DFT results

We ran BEEF-vdW on BiIn3Sb2Te9 (Cm) (remark: doubtful: it includes the strain energy of another functional's geometry) and found that its ΔHf is -0.19 eV atom⁻¹.
We ran r²SCAN on the (010) facet of Pt2Ru5 (#71) (t_film = 9.5 Å) and found that its surface energy is 2.91 J/m^2.
We ran HISS on the (100) facet of FeNiPt2 (#119) (t_film = 3.7 Å) and found that its magnetization M is 1.38 μB per atom.
We ran r2SCAN+rVV10 on the (11-20) facet of AlCoLa2O6 (#148) (t_film = 10.7 Å) and found that its calculated smallest direct gap is 1.174 eV.
When a (110) film of Ba3Ge4Pd2 (≈8-Å-thick layer with the outermost Pd substituted by Zn, indices in the ordered crystal's lattice basis) is calculated with r²SCAN, the electron work function is 3.02 eV.
We ran PBEsol on F substituting for B in AlB2-type MgB2 (P6/mmm) (1 in 48) and found that its substitution energy E_sub is -1.23 eV.
When a sheet of NiS6Ta2 is calculated with SOGGA (remark: doubtful), the N(E) within ~0.4 eV of EF is 0.182 states/eV per atom.
When the (110) facet of Co2GaTa (#225) (t_film = 4.2 Å) is calculated with r²SCAN (remark: doubtful), the electron work function is 4.50 eV.
When VMoMnFeAl (R3m) is calculated with SevenNet-0 (machine-learned potential) (remark: without LO-TO splitting), the top zone-centre optical mode is 314 1/cm.
We ran PBEsol on a neutral Si-site vacancy (site 3 of 3) in Pt3RhSi4Zr2 (#115) (40 atoms per supercell, pure elements as reference) and found that its energy of formation is 3.55 eV.
We ran r²SCAN on Ni5Au4 (I4/mmm) and found that its magnetization M is 0.33 μB per atom.
When a neutral Ni-site vacancy in GeIrNi2 (#123) (simulation box of 32 atoms) is calculated with PBEsol, the N(E) within ~0.4 eV of EF is 0.940 states/eV per atom.
When a neutral Ti-site vacancy (next to 1 Al, 12 Fe and 3 Ti) in AlFe8Ti3 (#160) (simulation box of 36 atoms) is calculated with PBEsol (remark: doubtful), the average outward displacement of the defect's nearest neighbors is -0.028 Å and the displacement d_max of the most displaced host atom is 0.183 Å.
When Al2AsInP2 (#119) is calculated with PBEsol, the directional harmonic mean hole mass ⟨1/mh*⟩⁻¹ is 0.246 m0, the G_VRH is 38.69 GPa, the Young's modulus E in the Hill approximation is 99.07 GPa, the C11 is 135.3 GPa and the C12 is 33.22 GPa.
We ran WC on AlCo4Nb (#216) and found that its N(E) within ~0.4 eV of EF is 1.249 states/eV per atom, its spin polarization near the Fermi level is -2.98 % and its max. atomic spin moment ms is 0.059 Bohr magnetons.
We ran r²SCAN on the (010) facet of CGeSiSn (#25) (t_film = 5.6 Å) and found that its average nearest-neighbor distance is 2.188 Å, its slab thickness d between the centres of the outermost atoms is 4.703 Å and its minimum distance between any two atoms is 1.945 Å.